Task: estimate the DFT-LDA result for O2 S2 Sr2 Zr1 [I4/mmm].
Answer: computed smallest direct gap 2.182 eV

Q: What does rev-vdW-DF2 give for C₁₈H₄I₄N₄S₄ [P1̄] (at p = 2 GPa)?
A: The computed smallest direct gap is 1.353 eV.

Task: estimate the GLLB-SC result for Cd3 S1 Te4 Zn2 [Cm] (at p = 2 GPa).
Answer: computed smallest direct gap 1.533 eV

Task: estimate the HSE06 hybrid DFT result for Ruddlesden–Popper K₃Cd₂F₇.
Answer: computed smallest direct gap 6.506 eV and median energy of the optical transitions 16.20 eV

Task: estimate the HSEsol result for Mg1 Pb2 S4 Zn1 [Pmm2].
Answer: computed smallest direct gap 1.818 eV

Task: estimate the PBE0@PBE result for Ag1 Bi2 Cl1 S3 [P2₁/m].
Answer: computed smallest direct gap 2.630 eV

Task: estimate the r2SCAN+D3(BJ) result for C₄H₇I₂NS₂ [Cc].
Answer: computed smallest direct gap 2.539 eV

Task: estimate the CAM-B3LYP result for Cu2 S2 Se2 Sn1 Zn1 [Fmm2].
Answer: computed smallest direct gap 3.527 eV

Task: estimate the DFT (PBEsol) result for Al5 Ga1 P6 [P31m] (-0.5% uniaxial deformation along [112̄0]).
Answer: computed smallest direct gap 2.034 eV

Task: estimate the PBE0 result for Lu1 N1 O2 Si1 [Imma].
Answer: computed smallest direct gap 4.418 eV

Q: What does DFT-LDA give for C₃H₃IN₂O₃ [P2₁/m] (at p = 1.5 GPa)?
A: The computed smallest direct gap is 2.484 eV.

Q: What does GW (G0W0@r2SCAN) give for Ga8TeSe4S3 [P3m1] (-2.4% biaxial strain in the (0001) plane, other dimensions held)?
A: The computed smallest direct gap is 1.465 eV.

Q: What does revM06 give for O5 P2 [P6₃/mmc]?
A: The computed smallest direct gap is 5.197 eV.

Task: estimate the HSE06 hybrid DFT result for Cd2 Hg2 S3 Se1 [Pmm2].
Answer: computed smallest direct gap 0.999 eV and median energy of the optical transitions 5.887 eV

Task: estimate the mBJ result for tarbuttite (HZn₂PO₅).
Answer: computed smallest direct gap 5.982 eV

Q: What does HSE06 hybrid DFT give for La3 O3 Se1 [R3̄] (keeping the La₃SO₃ lattice)?
A: The computed smallest direct gap is 1.016 eV.

Q: What does HSE06 hybrid DFT give for rhombohedral AgBiSe₂ (at p = 1.5 GPa)?
A: The computed smallest direct gap is 1.491 eV and the median energy of the optical transitions is 3.204 eV.

Q: What does r2SCAN meta-GGA give for Al8 As1 N4 P3 [Cm] (+2.25% uniaxial deformation along [010])?
A: The computed smallest direct gap is 0.561 eV.

Task: estimate the DSH result for C₂₂H₁₂N₂O₂S [P1̄] (at p = 1 GPa).
Answer: computed smallest direct gap 2.296 eV

Q: What does GW (G0W0@HSE06) give for Al1 F6 K3 [I4/m]?
A: The computed smallest direct gap is 11.26 eV.

Q: What does r2SCAN meta-GGA give for Cd1 S2 Se1 Zn2 [R3m]?
A: The computed smallest direct gap is 1.210 eV.

Q: What does GW (G0W0@HSE06) give for Br6 Ca1 La1 Na1 [P3] (keeping the NaSrLaBr₆ lattice)?
A: The computed smallest direct gap is 6.591 eV.

Task: estimate the vdW-DF3-opt1 result for In1 N4 Sc3 [R3m].
Answer: computed smallest direct gap 1.724 eV

Task: estimate the HSE06 hybrid DFT result for Cu2 S1 Si1 Te3 Zn1 [Pc] (keeping the Cu₂CdSiTe₃S lattice).
Answer: computed smallest direct gap 1.145 eV

Q: What does evGW0@r2SCAN give for C1 O2 [P6₂22]?
A: The computed smallest direct gap is 10.23 eV.

Task: estimate the DD-r2SCANH result for Br1 Cs1 O6 Pd1 [P312] (under biaxial strain of +1.5% in the (112̄0) plane).
Answer: computed smallest direct gap 3.838 eV

Q: What does DFT-LDA give for C7H6Cl4N2O2 [Cc]?
A: The computed smallest direct gap is 2.623 eV.

Q: What does r2SCAN meta-GGA give for C14H8Hg2I4S6 [P-1]?
A: The computed smallest direct gap is 2.132 eV.

Task: estimate the HSE06 hybrid DFT result for Hf2 S1 Se7 Zr2 [P3m1] (under biaxial strain of -1.5% in the (0001) plane).
Answer: computed smallest direct gap 1.786 eV

Q: What does HSE06+SOC give for Ca1 P1 Te1 Y1 [R3m] (keeping the CaLaPTe lattice)?
A: The computed smallest direct gap is 2.329 eV.

Task: estimate the GW (G0W0@PBE) result for Cl1 P1 Pb1 Sr1 [Pmm2].
Answer: computed smallest direct gap 2.076 eV and median energy of the optical transitions 4.792 eV

Task: estimate the SCAN result for Ag1 Hg1 I1 S1 [Pmma] (under biaxial strain of +2.4% in the (001) plane, other dimensions fixed).
Answer: computed smallest direct gap 1.622 eV